Computed values

| crystal | symmetry | system | functional | remark | result |
|---|---|---|---|---|---|
| Y₃PSe₂ | - | slab model of the (10-10) surface, approximately 14 Å thick, {211} in cubic notation, with lanthanum replacing the outermost yttrium | HSE | - | density of states within about 0.2 eV of the Fermi level 0.308 states/eV per atom |
| FePtCu | Imm2, orthorhombic | (010)-oriented surface, 9.1 Å thin film | HSE | - | density of states within about 0.2 eV of the Fermi level 0.327 states/eV per atom; spin polarisation near the Fermi level -27.99 %; largest spin moment on one atom 3.542 μB |
| Nb₂MoNi | P4/mmm, tetragonal | - | HSE | - | density of states within about 0.2 eV of the Fermi level 0.686 states/eV per atom; mean Fermi velocity 3.922 10⁵ m/s |
| Ta₂Mo₉ | P-1, triclinic | (100)-oriented surface, 15.5 Å thin film | DFT-LDA | - | density of states within about 0.2 eV of the Fermi level 0.777 states/eV per atom |
| Ti₅CN₄ | I4/mmm, tetragonal | (001)-oriented surface, 10.6 Å thin film | GGA-PBEsol | - | density of states within about 0.2 eV of the Fermi level 0.517 states/eV per atom |
| L12 Ag₃In | - | (111)-oriented surface, 9.6 Å thin film | rSCAN | doubtful: the k-mesh, or the interpolation on it, may be too coarse | density of states within about 0.2 eV of the Fermi level 0.403 states/eV per atom |
| Sn₄PSe₃ | I4/mmm, tetragonal | (100)-oriented surface, 11.6 Å thin film | DFT-LDA | - | density of states within about 0.2 eV of the Fermi level 0.387 states/eV per atom |
| ZrTiCu | - | slab model of the (110) surface, thickness ~9 Å, Ag replacing the outermost Cu atoms | GGA-PBEsol | - | density of states within about 0.2 eV of the Fermi level 1.069 states/eV per atom; spin polarisation near the Fermi level 1.95 %; largest spin moment on one atom 0.649 μB |
| AuAg₂In | I4/mmm, tetragonal | - | HSE | - | density of states within about 0.2 eV of the Fermi level 0.257 states/eV per atom; mean Fermi velocity 13.14 10⁵ m/s |
| TiW2Mn | F-43m | (110) surface, 8.6 Å film | rMS-RPBEl | - | density of states within about 0.2 eV of the Fermi level 0.841 states/eV per atom; spin polarisation near the Fermi level -14.51 %; largest spin moment on one atom 2.806 μB |
| La₃Zn₂Al | - | slab model of the (110) surface, thickness ~13 Å, In replacing the outermost Al atoms | optB88-vdW | - | density of states within about 0.2 eV of the Fermi level 0.853 states/eV per atom |
| HfVAu4 | P4/mmm | - | DFT-LDA | - | density of states within about 0.2 eV of the Fermi level 0.815 states/eV per atom; spin polarisation near the Fermi level 58.65 %; largest spin moment on one atom 1.584 μB |
| Ti₄C₂O | C2/m, monoclinic | (001)-oriented surface, 4.6 Å thin film | r²SCAN | - | density of states within about 0.2 eV of the Fermi level 0.573 states/eV per atom |
| NbMo | Pm-3m, cubic | (110)-oriented surface, 9.0 Å thin film | WC | - | density of states within about 0.2 eV of the Fermi level 0.869 states/eV per atom |
| Co₂Pt₂Ni₇ | C2/m, monoclinic | (100)-oriented surface, 11.4 Å thin film | HSE | - | density of states within about 0.2 eV of the Fermi level 0.218 states/eV per atom; spin polarisation near the Fermi level 3.80 %; largest spin moment on one atom 2.320 μB |
| VSnS₄ | Imma, orthorhombic | (110)-oriented surface, 7.4 Å thin film | HSEsol | - | density of states within about 0.2 eV of the Fermi level 0.143 states/eV per atom; largest spin moment on one atom 1.691 μB |
| WRu₂Zn | Fm-3m, cubic | (110)-oriented surface, 8.6 Å thin film | vdW-DF3-opt1 | - | density of states within about 0.2 eV of the Fermi level 0.631 states/eV per atom |
| Sc₃AsS₂ | P-3m1, trigonal | (10-10)-oriented surface, 12.9 Å thin film | DFT-LDA | - | density of states within about 0.2 eV of the Fermi level 0.520 states/eV per atom |
| ZrTa₂Ir₂Ga₂ | R-3m, rhombohedral | (10-11)-oriented surface, 11.1 Å thin film | HISS | - | density of states within about 0.2 eV of the Fermi level 0.453 states/eV per atom |
| Nb₃Rh | Fm-3m, cubic | (110)-oriented surface, 9.0 Å thin film | HISS+SOC | - | density of states within about 0.2 eV of the Fermi level 0.610 states/eV per atom |
| Nb₂V₃Mo₂ | R-3m, rhombohedral | - | GGA-PBEsol | - | density of states within about 0.2 eV of the Fermi level 1.166 states/eV per atom |
| ThPtIn | P-62m, hexagonal | - | HSE03 | - | density of states within about 0.2 eV of the Fermi level 0.359 states/eV per atom |
| ScZrPtPd | F-43m, cubic | - | WC | - | density of states within about 0.2 eV of the Fermi level 0.868 states/eV per atom; mean Fermi velocity 4.444 10⁵ m/s |
| tetragonal yttrium dicarbide | I4/mmm, tetragonal | (001)-oriented surface, 6.1 Å thin film | HSE | - | density of states within about 0.2 eV of the Fermi level 0.251 states/eV per atom |